Calculated properties

With r2SCAN, we obtain for cleavage fracture on (100) planes in CoSi [P2_13] (B20 structure, split where atomic planes are 1.28 Å apart, Co and Si exposed on either face) a broken-bond density of 73.0 per nm² and a longitudinal elastic constant normal to the plane of 421 GPa. Calculations on wurtzite-structure ZnO with 2.08% cation-site occupancy by silicon and 2.08% charge-compensating metal-site vacancies (0 GPa, one Zn46SiO48 quasirandom supercell, spatially uniform +P to −P switching through P6_3/mmc) with LDA (remark: not checked against measurements) yield a ferroelectric switching energy barrier of 111.2 meV per formula unit, an energy offset of the reversed-polarization state from the starting state, without dopant migration of 0.0 meV per formula unit and a P_s along c (ΔP/2) of 88.2 μC/cm2. With DD-PBE0 on HSE06 geometries, we obtain for Pt on Ga's site in zinc-blende GaAs [F-43m] (charge +1, spin 1, about Cs symmetry, nucleus: As with 4 Ga at 2.45 to 2.46 Å, 6.16 Å from the atom with the most spin, mean of 2 alike) (remark: the ground state is unsure; sensitive to the k-mesh; the isotropic part lacks core polarization) a ⁷⁵As isotropic hfcc of 20.4 MHz and a ⁷⁵As anisotropic hyperfine constant b (A∥ = a + 2b) of 4.70 MHz. With r²SCAN on r²SCAN+rVV10 geometries, we obtain for the adsorbed product of the step NH2* + HCOOH → O2CH* + NH3 on β-Si3N4(10-10) termination carrying 4.5 NH2 + 4.5 NH per nm² (coverage = 0.76/nm2) (remark: the product may have lower forms) an adsorbate-induced vacuum level shift relative to the adsorbate-free surface of 0.06 eV. Calculations on Zn on Al's site in GaAl3P4 [P-43m] (an ordered alloy) with DD-RSH-CAM yield a d_min(Zn–P), q = 0 of 2.36 Å, an off-center distance of the Zn dopant, charge state 0 of 0.12 Å, a d_min(Zn–P), q = -1 of 2.39 Å and an off-center distance of the Zn dopant, charge state -1 of 0.00 Å. Calculations on the band of the Hf-N stretch of N bonded to two C and Hf (mixed with the rock of CH3 bonded to N; symmetric N-C stretch of CH3 bonded to N; one mode per cell) at the reacting site after the step O-H* + HfCp(NMe2)3 → O-Hf(NMe2)3* + CpH on α-cristobalite SiO2(101) with 4.9 single silanols per nm² (1.6 nm² cell) with rev-vdW-DF2 (remark: such values missed their lab check in r2SCAN+rVV10; the product may have lower forms) yield a band position (harmonic approximation) of 527 1/cm. Calculations on a free-standing 0.64 nm diameter [110] nanowire of ScAl [Pm-3m] (8 atoms per repeat, as Al4Sc4) with r2SCAN (remark: magnetic here, unlike the bulk, perhaps spuriously; another spin state competes) yield a largest local magnetic moment on any atom of 0.28 μ_B, a minimum local magnetic moment (negative if antiparallel to the largest) of -0.01 μ_B and a net total of the atom-resolved magnetic moments (8-atom cell) of 0.92 μ_B. Calculations on a nitrogen–vacancy defect pair (N_O–V_O) in sapphire (Al2O3) (μ_tot(q = 0) = 1 μB, μ_tot(q = -1) = 0 μB) with r2SCAN (remark: this method missed its lab check) yield a (0/-1) level relative to the valence band maximum of 3.93 eV and a (0/-1) level's depth below the conduction band minimum of 3.22 eV. Calculations on a Ge atom (bonded to 3 Si at 2.36 to 2.37 Å and 1 Ge at 2.43 Å; 4.5 Å from the defect's centre; 7.7 Å into the Si0.75Ge0.25 from the other interface) at interstitial H (charge -1; 8.9 Å into the Si0.75Ge0.25 from the interface) in a stack of SiO2/Si0.75Ge0.25(001) stack with the Si0.75Ge0.25 coherently strained to silicon with PBEsol ΔSCF on HSE06 geometries (remark: atoms' shifts narrowly missed their lab check; one small model of the interface; the alloy is an ordered stand-in) yield a change in the same atom's Ge 2p binding energy on introducing the defect of -0.23 eV, an initial-state Ge 2p binding energy shift relative to the same atom in the defect-free structure of -0.22 eV and a core-hole screening contribution to the Ge 2p shift with respect to the same atom in the absence of the defect of -0.01 eV. Calculations on C/Zn(0001) (single adatom) with PBEsol (remark: not checked against measurements; the adatom is partly embedded, or the surface buckles under it) yield an atomic adsorption energy with respect to the isolated atom (negative means binding) of -5.000 eV. Calculations on the reaction Zr* + 4 F* + C2H6(g) → Zr vacancy + ZrF3(C2H5)(g) + HF(g) at a top Zr atom (originally bonded to 6 F) on amorphous ZrF4 (1.39 nm² surface cell) with RPBE//r²SCAN+rVV10 (remark: r2SCAN+rVV10 missed its lab check on which materials etch; one site of one small amorphous model) yield an energy change of the overall reaction per etched atom of 3.76 eV. With r2SCAN, we obtain for substitutional rhenium on the tungsten site (Re_W) in 2H-WSe2 (μ_tot(q = 0) = 1 μB, μ_tot(q = -1) = 0 μB) (remark: one charge would lose its carrier to a band; such barriers missed their lab check, and real ones can be far lower) a classical barrier to electron trapping by the defect in charge state 0, from configuration-coordinate curves of 0.09 eV. Calculations on atomic H adsorbed on Al-terminated RuAl(100) precovered with 11.2 H per nm² (1.61 nm² cell) with r²SCAN+rVV10//rev-vdW-DF2 (remark: the same calculation in rev-vdW-DF2 missed its lab check on clean surfaces) yield a ΔE_form, H2(g) reference of -0.15 eV. With r²SCAN+rVV10, we obtain for a free-standing (001) film of 6 cation layers cut from monoclinic (P21/c) HfO2 (2×1 cell, bare, doped with 1 Be for Hf and 1 O vacancy per 53 Å² cell, dopants in the second cation layer) (remark: not checked against measurements) an average ECN of Be of 3.8, an average bond length d_avg at the Be site of 1.691 Å, an average Bader effective charge of Be of 1.75 e, a d_min(Be–V_O) of 3.28 Å and a change in bond vectors far from the dopant atoms (mean) of 0.07 Å. With r2SCAN, we obtain for cleavage fracture on (0001) planes in V2AlC [P6_3/mmc] (Mₙ₊₁AXₙ structure, interlayer cut at an interplanar distance of 2.15 Å, with V and Al terminations on the two faces) a broken-bond density of 41.6 per nm² and a longitudinal elastic constant normal to the plane of 348 GPa. Calculations on a surface Ga atom (bonded to 5 O, and to C of the adsorbate; 1.6 Å below the adsorbate-free surface's top heavy atom) beside the adsorbed product of the step O-GaMe2* → O-Ga(CH2)* + CH4 (earlier: GaMe3 binds at O-H and loses Me as CH4) on hydroxyl-terminated beta-Ga2O3 (010) surface carrying 5.8 OH/nm² at terminal sites and 5.8 OH/nm² at bridging sites (coverage = 0.73/nm2) with r²SCAN ΔSCF on r²SCAN+rVV10 geometries (remark: its lab check passed, but had no case like this; its calibration, in a metal, may not carry over; the product may have lower forms) yield a Ga 2p3/2 binding energy (referenced to the vacuum level of the adsorbate-free surface, calibrated to one measured line) of 1122.17 eV. Calculations on an F atom (in a molecule with no bond to the surface; bonded to H; accepting 2 H bonds from O, donating an H bond to O) of intact adsorbed HF on OH-terminated amorphous InGaZnO4 (6.9 OH nm⁻²) (coverage = 0.86/nm2) with r²SCAN ΔSCF on r²SCAN+rVV10 geometries (remark: not checked against measurements; one small patch, and a learned potential made the glass; the surface is metastable, as it has a lower form; at best metastable, as a reacted form is lower; a bond of the surface opens) yield a F 1s binding energy minus that of F bonded to H in gaseous HF of -4.86 eV, a F 1s binding-energy shift excluding final-state relaxation, relative to F bound to H in gaseous HF of -2.01 eV and an electronic relaxation part of the fluorine 1s XPS shift, referenced to F attached to H in HF vapour of -2.85 eV. With RPBE, we obtain for platinum interfacial diffusion at the coincidence-lattice interface of Cu(111) against Si3N4(0001) in its β phase (lattices matched 9:1 by surface cells, in-plane rotation 0°, Si3N4 lattice strained to fit by -0.3% and -0.3%) (remark: the same calculation in r2SCAN missed its lab check; an idealized interface) an E_segr vs the solute in its ground-state site in bulk Cu (<0 = bound) of -0.15 eV. Calculations on fluorine hopping between interstitial positions in TaN [P-62m] (kick-out of N by F, fastest direction, nearly isotropic, 1 bar each of HF and H2, dilute limit, no compound formation) with PBEsol + harmonic transition-state theory on rescaled r²SCAN geometries and vibrations (remark: not checked against measurements; a lower path may have been missed) yield a log₁₀[Φ/(atoms m⁻¹ s⁻¹)] at 100 °C of -68.3, a log₁₀[Φ/(atoms m⁻¹ s⁻¹)] at 400 °C of -29.9 and a log₁₀[Φ/(atoms m⁻¹ s⁻¹)] at 800 °C of -12.0. Calculations on the TS of the protolysis PtF6(g) + HI(g) → PtF5I(g) + HF(g) (S = 1 pathway, step 2 of 2) with ωB97X-D3(BJ) yield a hydrogen–fluorine distance for the bond that the reaction forms of 0.96 Å and a Mayer bond order for the hydrogen–fluorine bond established in the course of the reaction of 0.87. Calculations on an N atom (in C6H18N3Sn; bonded to 2 C and Sn, and to Cu of the surface) of reacted Sn(NMe2)4 (split into C6H18N3Sn (on Cu) and C2H6N (on Cu)) on clean (111) surface of copper (coverage = 0.67/nm2) with r²SCAN ΔSCF on r²SCAN+rVV10 geometries (remark: not checked against measurements; other products may be lower) yield a N 1s BE shift vs. N bonded to 2 C and Sn in Sn(NMe2)4(g) (WF of adsorbate-free surface added) of -0.63 eV, a N 1s initial-state CLS (vs. N bonded to 2 C and Sn in gas-phase TDMASn, adsorbate-free surface work function added) of 1.72 eV and a final-state (screening) part of the N 1s shift (relative to N bonded to 2 C and Sn in gaseous Sn(NMe2)4, after adding the adsorbate-free surface's work function) of -2.35 eV. Calculations on the Ti(CH3)Cl* → TiCl* + CH3* step on Al-terminated Al3Ti(110) already holding 5.7 Al(CH3)* per nm² (surface cell area 1.4 nm²) with RPBE//rev-vdW-DF2 (remark: the layer has a lower arrangement that the search missed; the saddle has no imaginary mode on a rigid slab; the search may have missed a lower arrangement of the layer) yield a forward barrier E_a,fwd, referenced to the adsorbed reactant of 0.70 eV and a transition-state energy relative to that on the clean surface, both referenced to the gas phase of 0.65 eV. Calculations on a polar Pca2_1 Hf0.5Zr0.5O2(001) slab between the Ti faces of two TiN(111) electrodes shorted together (NaCl-type TiN strained onto a cation-ordered film of 10 cation planes, sharp-interface monodomain model, polarization relative to the cubic CaF₂-type structure) with LDA on r²SCAN+rVV10 geometries (remark: the same calculation in r2SCAN+rVV10 missed its lab check; includes any change in the interface's bonding) yield an n-type Schottky barrier for P away from the electrode relative to P toward it of 0.37 eV. Calculations on the gas-phase formation of Nb(HCOO)(CH3)3Cl and HCl from Nb(CH3)3Cl2 and HCOOH by protonolysis with PBE0-D3(BJ)//ωB97X-D3(BJ) (remark: the same calculation in ωB97M-V missed its lab check on transition metals' reaction enthalpies) yield an enthalpy of reaction at 298 K of 22.5 kJ mol⁻¹.